Calculated properties

With HSE06, we obtain for a Mo_Zn center in ZnO (spin magnetic moments of 0 and 1 μB in charge states +4 and +3, respectively) (remark: an unsure charge correction; from an extrapolated curve; such barriers missed their lab check, and real ones can be far lower) a classical electron trapping barrier from configuration-coordinate potential energy curves, defect charge +4 before capture of 0.20 eV.
Calculations on a Sb_Al center in cubic ordered In0.25Al0.75P (space group P-43m, No. 215) (alloy with an ordered atomic arrangement) with HSE06 yield a highest stable charge q of 2 e.
Calculations on the reaction CuH* + H* → Cu* + H2* on Al/Cu-terminated θ-CuAl2(101) with RPBE//rev-vdW-DF2 (remark: the saddle is only one stage's, and another may be higher; DFT didn't follow the whole path) yield an activation energy E_a (reference: reactants adsorbed separately) of 1.05 eV.
With r2SCAN+rVV10, we obtain for an otherwise bare (001) surface of tetragonal β-Mo2N-type W2N with adsorbed CF2 (coverage 0.68 per nm², reacted: split into CF (on W) and F (on W), 1 C-F bond opened) (remark: this method missed its lab check; the surface is metastable, as it has a lower form; other products may be lower) an energy of reactive adsorption from the gas phase, negative for exothermic adsorption of -5.32 eV.
With binary-encounter-Bethe (BEB) theory on G0W0 levels//ωB97X-D3(BJ), we obtain for gaseous ScH2 (name: scandium dihydride) (remark: not checked against measurements) a maximum total ionisation cross section by electron impact of 6.08 Å² and an electron impact energy at maximum σ_ion of 55 eV.
With DD-RSH-CAM, we obtain for an Ar_i center in rhombohedral Bi2Se3 (space group R-3m, No. 166) (remark: the carriers may be the host's own; a charge may not be stable; a lower state may be missing; the guest may have taken a host atom's site; spin-orbit coupling matters here, and is left out; this method missed its lab check) a trap level E_t − E_v (2+/0) of 0.13 eV and a trap depth E_c − E_t (2+/0) of 0.62 eV.
With ωB97M-V/SMD//B3LYP-D4 with 12 explicit outer waters, we obtain for the solution-phase equilibrium [Ca(C2HO4)(H2O)6]⁺ ⇄ [Ca(C2O4)(H2O)6] + H⁺ (solvent: water) (ligand, in any protonation state: oxalate) (remark: this method missed its lab check; the method's mean absolute error on like measurements is 1.6 log units) a pK_a at 25 °C of 2.3 and a Δ_rG⦵(25 °C) of 13.1 kJ/mol.
Calculations on Li diffusion along the coincidence interface of Rh(111) with Al-terminated α-Al2O3(0001) (matched at 3:1 surface cells, rotated by 30°, Al2O3 strained by -2.2% and -2.2%) with RPBE (remark: the same calculation in r2SCAN missed its lab check; an idealized interface; the cell's two interfaces act on each other across the thin layer) yield a substitutional lithium energy relative to the most stable lithium state there of 0.25 eV, a relative energy of the substitutional Li–vacancy pair on Rh sites, referenced to the most stable Li state there of 0.41 eV and a ΔE of the Li interstitial or interstitialcy vs. the most stable Li configuration there of 0.00 eV.
Calculations on the etch step (*C)3Si• + CCl4(g) → (*C)3SiCl + CCl3(g) (the dangling bond taking Cl from CCl4) on 4H-SiC(0001), with one H on each top Si atom (0.98 nm² cell) with HSE06-D3(BJ)//r2SCAN+rVV10 with a CCSD(T) cluster correction (remark: not checked against measurements; on the hexagonally stacked one of this polytype's two terraces) yield a reaction energy from separated reactants to separated products of -2.06 eV, a final-state energy relative to the separated reactants (products still adsorbed) of -2.41 eV and a desorption energy E_des of the volatile product of 0.35 eV.
Calculations on the etch step (*O)3Si(OH) + HF(g) + NH3(g) → (*O)3SiF + H2O(g) + NH3(g) (HF replacing OH, with NH3 as the proton's relay) on amorphous SiO2 with 2.1 OSiMe3 and 2.1 OH per nm² (at the Si that starts bonded to O at 1.60, O at 1.61, O at 1.62 and O at 1.65 Å, whose 1.62 Å bond breaks, 1.45 nm² cell) with r2SCAN+rVV10 (remark: one patch of a glass that a learned potential made; one site of one small amorphous model) yield an interatomic distance between the newly bonded Si and F atoms in the product of 1.58 angstrom.
Calculations on initially clean GaAs(110) after adsorption of 17.7 H atoms per nm² (surface area of 1.35 nm² per cell) with r2SCAN+rVV10 (remark: a rebuilt layer, which a real surface needn't reach; from a provisional projection) yield a baseline mean ICOHP per surviving As–Ga back bond, prior to modification, surface As that goes on to bond 1 added H of -5.08 eV and a back-bond strength as mean ICOHP after modification, intact As–Ga bonds of surface As bonded to 1 added H of -5.00 eV.
Calculations on an O atom (bonded to 2 In and 2 Zn; 2.53 Å from the defect) at an O vacancy holding one H (charge -1; as H on metal; the missing O was bonded to 1 In, 1 Ga and 2 Zn; nearest metals Ga at 1.8 Å, Zn at 1.8 Å, In at 2.4 Å, Zn at 2.4 Å and Ga at 2.6 Å) in amorphous InGaZnO_x (In/Ga/Zn molar ratio 3/2/1) with LAK on r2SCAN geometries (remark: such values missed their lab check; a learned potential made the glass; it may ionize in a larger cell; metals trap two of the electrons, and in HSE06 such forms are almost never as stable as charge +1) yield an electric quadrupole coupling constant C_Q of the O-17 nucleus of 2.10 MHz.